Simulation summary

Crystal & Space group & System & Theory & Remark & Result \\
\hline
hexagonal strontium monotelluride & #194 & -2.4% uniaxial strain along [11-20] & r2SCAN meta-GGA & - & elastic strain energy 3.332 meV per atom; uniaxial stress (+ tensile, − compressive) -1.135 GPa \\
orthorhombic ordered BeHgS$_{0.5}$Te$_{1.5}$ & #25 & -1% biaxial strain in the (001) plane & PET-OMAD-S+D3(BJ) (machine-learned potential) & - & elastic strain energy 0.905 meV per atom; mean in-plane normal stress in the tension-positive convention -0.642 GPa \\
B1 magnesium monoxide & - & +1.5% shear strain between [001] and [110] & r2SCAN meta-GGA & - & elastic strain energy 1.022 meV per atom; shear component of the stress tensor 2.350 GPa \\
In3GaN4 & I-42m & +2% biaxial strain in the (001) plane & PET-MAD-S 1.6 (machine-learned potential) & - & elastic strain energy 5.391 meV per atom; mean in-plane normal stress in the tension-positive convention 2.921 GPa \\
chalcopyrite CuBSe$_2$ & - & +1.5% biaxial strain in the (001) plane & r2SCAN meta-GGA & - & elastic strain energy 3.151 meV per atom; mean in-plane normal stress in the tension-positive convention 1.950 GPa \\
tetragonal KCuO & #139 & +1.5% biaxial strain in the (001) plane & SevenNet-l3i5 (machine-learned potential) & - & elastic strain energy 2.023 meV per atom; mean in-plane normal stress in the tension-positive convention 1.030 GPa \\
tetragonal magnesium boronitride & #123 & -1.6% biaxial strain in the (001) plane & MS0 & - & elastic strain energy 5.830 meV per atom; mean in-plane normal stress in the tension-positive convention -5.193 GPa \\
tetragonal SrTiO3 & I4/mcm & +1% uniaxial strain along [100] & rigid-ion Morse (force field) & doubtful & elastic strain energy 0.943 meV per atom; uniaxial stress (+ tensile, − compressive) 2.481 GPa \\
orthorhombic ordered In$_{0.8}$Al$_{0.2}$P$_{0.8}$As$_{0.2}$ & #44 & +3% biaxial strain in the (010) plane, other dimensions held & PET-OMAD-S (machine-learned potential) & - & elastic strain energy 20.08 meV per atom; mean in-plane normal stress in the tension-positive convention 4.090 GPa \\
B3 beryllium monosulfide & - & -1.5% biaxial strain in the (111) plane & GGA-PBEsol & - & elastic strain energy 4.834 meV per atom; mean in-plane normal stress in the tension-positive convention -3.676 GPa \\
scheelite-type LuVO4 & I41/a & -2.4% biaxial strain in the (110) plane & r2SCAN meta-GGA & - & elastic strain energy 9.699 meV per atom; mean in-plane normal stress in the tension-positive convention -5.570 GPa \\
tetragonal ordered Ga$_{0.5}$Al$_{0.5}$P & #115 & +0.5% biaxial strain in the (001) plane & PET-OMAD-S (machine-learned potential) & - & elastic strain energy 0.371 meV per atom; mean in-plane normal stress in the tension-positive convention 0.585 GPa \\
tetragonal GaAl$_4$N$_2$P$_3$ & #119 & +1.6% biaxial strain in the (001) plane, other dimensions held & GGA-PBEsol & - & elastic strain energy 6.596 meV per atom; mean in-plane normal stress in the tension-positive convention 4.093 GPa \\
SiP & R-3m & +2% biaxial strain in the (0001) plane & BLYP+D3 & - & elastic strain energy 9.515 meV per atom; mean in-plane normal stress in the tension-positive convention 3.332 GPa \\
rhombohedral BeZn$_4$S$_3$Te$_2$ & #160 & -1% biaxial strain in the (10-10) plane & r2SCAN meta-GGA & - & elastic strain energy 1.620 meV per atom; mean in-plane normal stress in the tension-positive convention -1.195 GPa \\
tetragonal dibarium germanate & #139 & -1% uniaxial strain along [001] & r2SCAN meta-GGA & - & elastic strain energy 0.664 meV per atom; uniaxial stress (+ tensile, − compressive) -1.457 GPa \\